Calculated properties

Within ωB97M-V//PBE0-D3(BJ), the gas-phase reaction B(OEt)3 + HF → BF(OEt)2 + EtOH (remark: not checked against measurements; the barrier from the reactants' complex may be much higher) is found to have a single-step enthalpy barrier at 298 K from separated reactants of 64.6 kJ mol⁻¹, a ΔG^‡ at 298 K, 1 bar for one step, referenced to isolated reactants of 107 kJ mol⁻¹, a ΔG^‡ at 500 K, 1 bar for one step, referenced to isolated reactants of 137 kJ mol⁻¹ and a ΔG^‡ at 700 K, 1 bar for one step, referenced to isolated reactants of 166 kJ mol⁻¹.
Within PBE0-D3(BJ)//ωB97X-D3(BJ), the gas-phase addition MoO2Cl2 + SiH4 → MoO(SiH3)(OH)Cl2 (remark: not checked against measurements) is found to have a H(TS) − H(separated reactants) at 298 K on the singlet (S = 0) surface of 156.6 kJ mol⁻¹.
the gas-phase reaction Si(NiPr2)(OMe)3 → SiH(OMe)3 + iPrN=CMe2 was studied in CCSD(T)//PBE0-D3(BJ) (remark: not checked against measurements), where its one-step enthalpic barrier at 298 K equals 291.5 kJ mol⁻¹.
the gas-phase reaction Si3H8 → Si2H6 + SiH2 was studied in rev-vdW-DF2//ωB97M-V (remark: the same calculation in ωB97M-V missed its lab check on main-group barriers; the saddle lies below the separated products), where its enthalpy barrier at 298 K for one step equals 155.9 kJ mol⁻¹.
Within r2SCAN-D4//ωB97X-D3(BJ), the gas-phase abstraction Cu(acac)2 + CH3 → Cu(CH3C(O)CHC(CH2)O)(acac) + CH4 (acac: acetylacetonate) (remark: the same calculation in ωB97M-V missed its lab check on activation energies) is found to have a ΔH‡(298 K) relative to separated reactants on the triplet surface of 21.8 kJ mol⁻¹.
the gas-phase reaction Ru(EtCp)2 + SiH(NH2)3 → RuH(EtCp) + Si(NH2)3(cyclo[C(CH2CH3)CHCHCHCH]) (second reactant: a molecular model of a hydride on nitride; surface modeled: silicon nitride) was studied in r2SCAN-D4//ωB97X-D3(BJ) (remark: not checked against measurements; the saddle lies below the separated products; another of the model's groups binds in the highest saddle, which may lie too low), where its H(TS) − H(separated reactants) at 298 K on the singlet (S = 0) surface equals 201.4 kJ mol⁻¹.
Within r2SCAN-D4//PBE0-D3(BJ), the gas-phase reaction Si(tBu)(OMe)3 → SiH(OMe)3 + Me2C=CH2 (remark: not checked against measurements) is found to have a one-step enthalpic barrier at 298 K of 318.3 kJ mol⁻¹.
the gas-phase reaction CH2ICHO → CH2CO + HI was studied in optB88-vdW//ωB97M-V (remark: the same calculation in ωB97M-V missed its lab check on main-group barriers), where its enthalpy barrier at 298 K for one step equals 158.3 kJ mol⁻¹.
the gas-phase reaction RuCpEt(CO)2 + NH3 → RuEt(NH2)(CO)2 + CpH was studied in ωB97M-V (remark: not checked against measurements; the saddle lies below the separated products; the barrier from the reactants' complex may be much higher), where its single-step enthalpy barrier at 298 K from separated reactants equals 176.7 kJ mol⁻¹, its ΔG^‡ at 298 K, 1 bar for one step, referenced to isolated reactants equals 221 kJ mol⁻¹, its ΔG^‡ at 500 K, 1 bar for one step, referenced to isolated reactants equals 253 kJ mol⁻¹, its ΔG^‡ at 700 K, 1 bar for one step, referenced to isolated reactants equals 284 kJ mol⁻¹ and its S(TS) − ΣS(separated reactants) at 298 K and 1 bar, one step equals -150 J/(mol K).
the gas-phase protolysis SiCl(CH3)3 + HCOOH → Si(CH3)3(OCHO) + HCl was studied in PBE0-D3(BJ)//ωB97X-D3(BJ) (remark: the same calculation in ωB97M-V missed its lab check on activation energies), where its H(TS) − H(separated reactants) at 298 K on the singlet (S = 0) surface equals 92.3 kJ mol⁻¹.
the gas-phase reaction Al(MeCp)Cl2 → AlHCl2 + cyclo[C(CH2)CHCHCHCH] was studied in PBE0-D3(BJ) (remark: the same calculation in ωB97M-V missed its lab check on main-group barriers; the saddle lies below the separated products; a bond opens before this saddle, over an unknown barrier), where its enthalpy barrier at 298 K for one step equals 210.0 kJ mol⁻¹ and its entropy change on activation at 298 K and 1 bar, one step equals -3 J/(mol K).
the gas-phase reaction Si(NEt2)4 + H2O → Si(NEt2)3(OH) + HNEt2 was studied in ωB97M-V//PBE0-D3(BJ) (remark: not checked against measurements; the barrier from the reactants' complex may be much higher), where its single-step enthalpy barrier at 298 K from separated reactants equals 115.2 kJ mol⁻¹, its ΔG^‡ at 298 K, 1 bar for one step, referenced to isolated reactants equals 165 kJ mol⁻¹, its ΔG^‡ at 500 K, 1 bar for one step, referenced to isolated reactants equals 198 kJ mol⁻¹ and its ΔG^‡ at 700 K, 1 bar for one step, referenced to isolated reactants equals 232 kJ mol⁻¹.